Simulation summary

Within r²SCAN+rVV10, a single Ru adatom on one layer of pseudomorphic Ag on Mo(110) (remark: the clean slab's structure differs between functionals; the added element's arrangement is assumed) is found to have an adatom–Ag bond length (shortest) at the lowest-barrier diffusion transition state of 2.61 angstrom, a z$_{TS}$ − z$_{top}$(clean) for the lowest-barrier hop of 2.04 angstrom, an atoms-in-molecules (AIM) charge at the saddle point of the minimum-barrier hop of 0.12 e and a magnitude of the Hirshfeld atomic spin population N↑ − N↓ of the adatom at the easiest hop's saddle point of 2.80 Bohr magnetons.

an extra Bi atom in organosilicate glass (SiCOH) with CH$_{2}$ as a quarter of its bridges (charge +1, mean over cells' lowest sites) was studied in DFT-r2SCAN (remark: the glass is a bond-switching model), where its Bader charge on the Bi atom equals 1.05 e and its total spin magnetic moment equals 0.7 Bohr magnetons.

$\mathrm{Ru_{Si}}$ in GeSi$_{3}$ (space group No. 115) (an ordered alloy, on the 1c site with 4 Si neighbours at a mean 2.36 Å, with the pure elements as reservoirs) was studied in rev-vdW-DF2 with HSE06 band edges (remark: not checked against measurements), where its defect formation energy at mid-gap equals 0.90 eV and its thermodynamically stable charge state at E$_{F}$ = E$_{VBM}$ + E$_{g}$/2 equals 0.00 e.

C on O's site in monoclinic HfO2 (space group P21/c) (threefold O site, charge -2, no free-carrier scattering, 1e20 defects/cm³, averaged over directions) was studied in HSE06 (partly with r²SCAN force constants) + T-matrix and Boltzmann transport (remark: the same calculation in r2SCAN missed its lab check on dopants that give free carriers; the defect's scattering is probably a little low; the host's anharmonic force constants fit less well than usual), where its decrease in the lattice contribution to the thermal conductivity at 300 K equals 16 % and its Δ(1/κ) at 300 K equals 15 m K/kW.

Within TASK on r²SCAN geometries, Si$_{3}$Ge (P-4m2) with a substitutional In concentration of 1.9×10²⁰/cm³ (1.56% of Ge lattice sites) (ordered alloy, periodic array of neutral dopants, at the undoped r2SCAN lattice, no spin-orbit coupling) (remark: the same calculation in HSE06 missed its lab check) is found to have a m*$_{opt}$ along c (rigid-band model of the undoped host at the same hole density) of 0.283 mₑ and a rigid-band basal-plane (⊥ c) hole optical mass of the dopant-free host at the same carrier concentration of 0.288 mₑ.

Within DFT-r2SCAN, fcc Cu(100) with an ordered adlayer of one O atom per two primitive surface cells (c(2×2) pattern, 13 Å² surface cell) (remark: not checked against measurements; the layer's order was imposed) is found to have a k∥-conserving fraction of electron reflection of 0.93 and a fraction of electrons undergoing interband reflection of 0.00.

gamma-SrRh$_{2}$As$_{2}$ (r2SCAN structure) was studied in LAK, where its (ρ₀λ)_a, constant mean free path equals 14.1 ×10⁻¹⁶ Ω m², its resistivity–mean free path product for transport along c, constant-λ approximation equals 17.0 ×10⁻¹⁶ Ω m² and its ρλ (constant λ, from direction-averaged σ) equals 15.0 ×10⁻¹⁶ Ω m².

the removal of one chlorine atom from an isolated RuFCl molecule to leave RuF was studied in ωB97M-V//ωB97X-D3(BJ) (remark: not checked against measurements), where its ΔE$_{diss}$(0 K) equals 4.11 eV.

Within DFT-PBEsol, the 180° DW on (010) in o-Hf$_{0.5}$Zr$_{0.5}$O$_{2}$ (Pca21) (with the tetragonal pattern kept and the polar layers shifted by half a cell, cations ordered in planes that alternate along c, at -1% biaxial strain across the polar axis) (remark: not checked against measurements) is found to have a domain wall energy density of 336 mJ/m², a wall-migration barrier for the entire wall advancing one step, each O staying in its own cation tetrahedron of 85.7 mJ/m² and a polarization step across the wall, oxygen staying in its cation tetrahedron of 115.0 μC/cm².

Within LAK + Boltzmann transport with a constant mean free path, CaNiGe (space group No. 129) (r2SCAN structure) (remark: not checked against measurements) is found to have a transverse orbital magnetoresistance ratio averaged over three axes for field times mean free path of 100 T nm of 1.2 %, a transverse orbital magnetoresistance ratio averaged over three axes for field times mean free path of 1000 T nm of 34 %, a longitudinal orbital magnetoresistance Δρ/ρ at Bℓ = 100 T nm, averaged over three axes of 0.60 % and a longitudinal orbital magnetoresistance Δρ/ρ at Bℓ = 1000 T nm, averaged over three axes of 14 %.

Within ωB97M-V//ωB97X-D3(BJ), the pre-reactive complex in the gas-phase reaction of HfI$_{4}$ with Si(OCH$_{3}$)(OSiH$_{3}$)$_{3}$ to give Hf(CH$_{3}$O)I$_{3}$ and SiI(OSiH$_{3}$)$_{3}$ (singlet; second reactant: a molecular model of a methoxy group; surface modeled: silica) (remark: not checked against measurements) is found to have an enthalpy at 298 K with respect to the infinitely separated reactants of -104.4 kJ mol⁻¹.

Fe on In's site with added H near the interface of amorphous Al2O3 on bixbyite In2O3(001) (3.7 Å into the bixbyite In2O3 from interface 1) was studied in HISS (remark: one site in one model; shallow levels aren't counted), where its stable defect charge at E$_{F}$ = 0, with E$_{F}$ measured from the VBM of bixbyite In$_{2}$O$_{3}$ equals 1 e and its energetically favoured charge state with the Fermi level at the CB edge of bixbyite-phase In$_{2}$O$_{3}$ equals 0.00 e.

Within TASK, missing O atom with N added, near the boundary of amorphous Al$_{2}$O$_{3}$ on amorphous InGaZnO$_{4}$ (2.4 Å into the amorphous InGaZnO4 from interface 1) (remark: one site in one model; a nearby site is lower; a lower state of another sort isn't counted; includes a wider rearrangement of the stack; its depth differs with its charge; the same calculation in HSE06 missed its lab check) is found to have a (+3/+2) charge transition level above the VBM of amorphous InGaZnO$_{4}$ of 1.36 eV.

Within rev-vdW-DF2, Ru_3/Ge(100)-p(2×2), clean, asymmetric dimers (lowest form found, including any reaction with the surface) (remark: the same calculation in r2SCAN+rVV10 missed its lab check; may include a change of the surface itself; an atom lies within the surface; it reacts with the surface, and a lower structure may well be missing) is found to have a ΔE per atom relative to bulk metal of 0.48 eV and an energy released per atom on forming the adsorbed cluster from free gas-phase atoms (positive if exothermic) of 6.68 eV.

(2,4-dimethylpentadienyl)(ethylcyclopentadienyl)ruthenium adsorbed on a full inhibitor layer of acetic acid (bound by AcOH + NH2* → C2H3O2* + NH3; 4.3 per nm²), less one molecule per cell, on a-Si$_{3}$N$_{4}$ with 4.3 NH$_{2}$/nm² and 4.3 NH/nm² (1.16 nm² cell, gas at 10 Pa) was studied in transition-state theory on HSE06-D3(BJ)//r²SCAN+rVV10 (remark: not checked against measurements; one patch of a glass that a learned potential made; the slab has a lower form; with estimated vibrations), where its log10 of the equilibrium site occupancy (fraction of sites) by the intact molecule at 250 °C, neglecting reactions equals -5.6.

gaseous GaClI (name: chloroiodogallium) was studied in PBE0-D3(BJ)//ωB97X-D3(BJ) (remark: not checked against measurements; probably a little low, as the bonds to iodine come out too short), where its EA_v equals 2.35 eV and its first VDE of the corresponding monoanion equals 3.42 eV.

Within DD-PBE0 on r²SCAN geometries, a single interstitial Na atom in a-Si$_{2}$N$_{2}$O (Fermi level at mid-gap) (remark: not checked against measurements; a learned potential made the glass; the guest binds to a flaw of the glass in some cells) is found to have a most stable charge state of 1 e.

Within B3LYP-D4/C-PCM, the intermediate of the Ga(OH)$_{2}$(H$_{2}$O)-NHGa(OH)$_{2}$(H$_{2}$O) + HF reaction (GaN cluster model, Ga–N cleavage, in water) (3 further explicit waters, etchant at 1 mol/L, a path on which the metal first binds the new group; at this point: with the bond whole and a new group other than water on the metal) is found to have a gallium–nitrogen separation along the bond to the leaving group of 1.971 angstrom, a new-bond length d(Ga–F) of 1.906 angstrom and an angle between the newly bound group and the leaving group at the reaction center of 94 degrees.

Within r²SCAN+rVV10, a surface W atom (bonded to 10 W, and to Cl of the adsorbate; level with the adsorbate-free surface's top heavy atom; one of 3 alike) beside reacted TaCl5 (split into Cl4Ta (on W) and Cl (on W)) on clean W(110) (coverage 0.88 per nm²) (remark: other products may be lower) is found to have a smallest bonded W–W distance of 2.69 angstrom, a max. W-W bond distance of 3.18 angstrom and a d(W–Cl_ads) of 2.59 angstrom.

An O atom (bonded to 1 In, 2 Ga and 1 Zn; 3.54 Å from the defect) at interstitial H (charge -1; as H on metal; nearest metals Zn at 1.8 Å, In at 1.9 Å, Zn at 2.5 Å, In at 3.4 Å and Zn at 3.5 Å) in a-InGaZnO$_{4}$ (cooling rate 3 K/ps) was studied in DFT-r2SCAN (remark: not checked against measurements; a learned potential made the glass; usually not the lowest form at this charge; includes a lasting rearrangement of the glass; without the cell's charged background, about 0.2 eV higher per unit of positive charge; with the core hole its sign may differ), where its ΔE$_{B}$(O 1s, initial state) with respect to the pristine-film O average equals 0.60 eV and its ΔE$_{B}$(O 1s, initial state) with respect to the same site in the defect-free cell equals 0.14 eV.

An O atom (bonded to 3 In and 1 Zn at 2.07 to 2.20 Å) in amorphous InZnO_x (In/Zn = 5/1) (defect-free, quenched sample 1) was studied in r²SCAN with semicore states (remark: such values missed their lab check; a learned potential made the glass), where its ¹⁷O quadrupole coupling constant (C_Q) equals 3.94 MHz.

The reaction SiH4(g) → SiH3* + H* (dissociative adsorption; SiH3 goes to the Ge atom and H to the Si atom) at neighbouring atoms of two dimers in one row (bare Si and bare Ge) on clean silicon (001) surface with a 2×1 reconstruction (2.36 nm² cell) was studied in RPBE//r²SCAN+rVV10 (remark: r2SCAN+rVV10 missed its lab check on barriers; a state with two lone dangling bonds may have a lower, spin-polarized form), where its surface reaction barrier from the adsorbed reactant, E$_{act}$ equals 0.38 eV, its ΔE$_{TS}$ with reactants at infinite separation as reference equals 0.56 eV, its reverse barrier equals 1.57 eV and its overall kinetic barrier (largest cumulative energy climb between any state and a later one) equals 0.56 eV.

the Al(CF$_{3}$)Cl⁻ + Cl dissociation channel of electron attachment to an isolated Al(CF$_{3}$)Cl$_{2}$ molecule was studied in B2GP-PLYP-D3(BJ)//ωB97X-D3(BJ) (remark: not checked against measurements), where its thermochemical threshold at 0 K equals 2.58 eV.

TaF$_{5}$/TaSi$_{2}$(10-12) (Si-terminated) was studied in detailed balance with unit sticking on optB88-vdW//rev-vdW-DF2 (remark: the same calculation in rev-vdW-DF2 missed its lab check on binding energies), where its log10 k$_{des}$(200 °C) in s⁻¹ equals 7.7, its log10 k$_{des}$(300 °C) in s⁻¹ equals 9.1 and its log10 k$_{des}$(400 °C) in s⁻¹ equals 10.1.